Calculated properties

- CsLu7S11 (Cmce): MS2 theoretical minimum vertical gap between the valence and conduction bands 2.21 eV